Simulation summary

[r²SCAN] hexagonal La4MnOS6 in P63mc: rms displacement at 298 K (La, c) = 0.100 Å, rms displacement at 298 K (La, perpendicular to c) = 0.126 Å, rms displacement at 298 K (Mn, c) = 0.123 Å, rms displacement at 298 K (Mn, perpendicular to c) = 0.126 Å, rms displacement at 298 K (O, c) = 0.091 Å, rms displacement at 298 K (O, perpendicular to c) = 0.090 Å
[r²SCAN] CaCd2As2 in P-3m1: rms displacement at 298 K (Ca, c) = 0.108 Å, rms displacement at 298 K (Ca, perpendicular to c) = 0.111 Å, rms displacement at 298 K (Cd, c) = 0.120 Å, rms displacement at 298 K (Cd, perpendicular to c) = 0.109 Å, rms displacement at 298 K (As, c) = 0.101 Å, rms displacement at 298 K (As, perpendicular to c) = 0.096 Å
[r²SCAN] α-strontium cyanamide: rms displacement at 298 K (Sr, a) = 0.107 Å, rms displacement at 298 K (Sr, b) = 0.099 Å, rms displacement at 298 K (Sr, c) = 0.112 Å, rms displacement at 298 K (C, a) = 0.104 Å, rms displacement at 298 K (C, b) = 0.104 Å, rms displacement at 298 K (C, c) = 0.102 Å
[r²SCAN] tetragonal Ca4SnS5 in I4: rms displacement at 298 K (Ca, c) = 0.096 Å, rms displacement at 298 K (Ca, perpendicular to c) = 0.097 Å, rms displacement at 298 K (Sn, c) = 0.096 Å, rms displacement at 298 K (Sn, perpendicular to c) = 0.113 Å, rms displacement at 298 K (S, c) = 0.098 Å, rms displacement at 298 K (S, perpendicular to c) = 0.096 Å
[r²SCAN] monoclinic MgBe2S3 in Cc: rms displacement at 298 K (Mg, a) = 0.098 Å, rms displacement at 298 K (Mg, b) = 0.096 Å, rms displacement at 298 K (Mg, c) = 0.101 Å, rms displacement at 298 K (Be, a) = 0.094 Å, rms displacement at 298 K (Be, b) = 0.092 Å, rms displacement at 298 K (Be, c) = 0.095 Å
[r²SCAN] monoclinic AgAuTeS3 in P21/m: rms displacement at 298 K (Te, a) = 0.122 Å, rms displacement at 298 K (Te, b) = 0.117 Å, rms displacement at 298 K (Te, c) = 0.106 Å, rms displacement at 298 K (S, a) = 0.130 Å, rms displacement at 298 K (S, b) = 0.105 Å, rms displacement at 298 K (S, c) = 0.104 Å
[r2SCAN+rVV10] trigonal PtP2O6F2 in P-3: rms displacement at 298 K (Pt, c) = 0.089 Å, rms displacement at 298 K (Pt, perpendicular to c) = 0.061 Å, rms displacement at 298 K (P, c) = 0.090 Å, rms displacement at 298 K (P, perpendicular to c) = 0.070 Å, rms displacement at 298 K (O, c) = 0.124 Å, rms displacement at 298 K (O, perpendicular to c) = 0.085 Å
[r2SCAN+rVV10] orthorhombic CsBeCrSe3 in Cmcm: rms displacement at 298 K (Cr, a) = 0.081 Å, rms displacement at 298 K (Cr, b) = 0.097 Å, rms displacement at 298 K (Cr, c) = 0.084 Å, rms displacement at 298 K (Se, a) = 0.092 Å, rms displacement at 298 K (Se, b) = 0.096 Å, rms displacement at 298 K (Se, c) = 0.089 Å
[r²SCAN] ferroelectric orthorhombic hafnium oxide: rms displacement at 298 K (Hf, a) = 0.051 Å, rms displacement at 298 K (Hf, b) = 0.052 Å, rms displacement at 298 K (Hf, c) = 0.053 Å, rms displacement at 298 K (O, a) = 0.066 Å, rms displacement at 298 K (O, b) = 0.067 Å, rms displacement at 298 K (O, c) = 0.070 Å
[r²SCAN] ZnInRhO4 in Imma: rms displacement at 298 K (Rh, a) = 0.052 Å, rms displacement at 298 K (Rh, b) = 0.058 Å, rms displacement at 298 K (Rh, c) = 0.055 Å, rms displacement at 298 K (O, a) = 0.070 Å, rms displacement at 298 K (O, b) = 0.074 Å, rms displacement at 298 K (O, c) = 0.073 Å
[r²SCAN] monoclinic lithium tetrachloroaluminate in P21/c: rms displacement at 298 K (Li, a) = 0.198 Å, rms displacement at 298 K (Li, b) = 0.245 Å, rms displacement at 298 K (Li, c) = 0.218 Å, rms displacement at 298 K (Al, a) = 0.142 Å, rms displacement at 298 K (Al, b) = 0.181 Å, rms displacement at 298 K (Al, c) = 0.156 Å
[r²SCAN] trigonal Y6NiSi2S14 in P3: rms displacement at 298 K (Y, c) = 0.095 Å, rms displacement at 298 K (Y, perpendicular to c) = 0.084 Å, rms displacement at 298 K (Ni, c) = 0.109 Å, rms displacement at 298 K (Ni, perpendicular to c) = 0.087 Å, rms displacement at 298 K (Si, c) = 0.072 Å, rms displacement at 298 K (Si, perpendicular to c) = 0.083 Å
[r²SCAN] alpha-BeH2 in Ibam: rms displacement at 298 K (Be, a) = 0.114 Å, rms displacement at 298 K (Be, b) = 0.106 Å, rms displacement at 298 K (Be, c) = 0.106 Å, rms displacement at 298 K (H, a) = 0.155 Å, rms displacement at 298 K (H, b) = 0.175 Å, rms displacement at 298 K (H, c) = 0.180 Å
[r2SCAN+rVV10] ScPSe2S2 in P-1: rms displacement at 298 K (Se, a) = 0.107 Å, rms displacement at 298 K (Se, b) = 0.131 Å, rms displacement at 298 K (Se, c) = 0.139 Å, rms displacement at 298 K (S, a) = 0.113 Å, rms displacement at 298 K (S, b) = 0.116 Å, rms displacement at 298 K (S, c) = 0.128 Å
[r2SCAN+U] trigonal MnPtGeO6 in P-31c: rms displacement at 298 K (Mn, c) = 0.051 Å, rms displacement at 298 K (Mn, perpendicular to c) = 0.050 Å, rms displacement at 298 K (Pt, c) = 0.049 Å, rms displacement at 298 K (Pt, perpendicular to c) = 0.042 Å, rms displacement at 298 K (Ge, c) = 0.059 Å, rms displacement at 298 K (Ge, perpendicular to c) = 0.049 Å
[r2SCAN+rVV10] monoclinic C2H3BF4LiN in P21/c: rms displacement at 298 K (C, a) = 0.184 Å, rms displacement at 298 K (C, b) = 0.191 Å, rms displacement at 298 K (C, c) = 0.182 Å, rms displacement at 298 K (N, a) = 0.214 Å, rms displacement at 298 K (N, b) = 0.208 Å, rms displacement at 298 K (N, c) = 0.187 Å